The reaction Al* + 3 F* + 2 PMe3(g) → Al vacancy + AlF3(PMe3)2(g) at a top Al atom (originally bonded to 5 F) on amorphous AlF3 (a-AlF3) (1.39 nm² supercell) was studied in RPBE//r²SCAN+rVV10 (remark: not checked against measurements; one site of one small amorphous model), where its net reaction energy per atom removed equals 0.82 eV.

Within rev-vdW-DF2//r²SCAN+rVV10, the reaction La* + 3 F* + 3 SiCl4(g) → La vacancy + LaCl3(g) + 3 SiFCl3(g) at a top La atom (originally bonded to 9 F) on LaF3(0001) (1.33 nm² cell) (remark: r2SCAN+rVV10 missed its lab check on which materials etch) is found to have a net reaction energy per atom removed of 4.23 eV.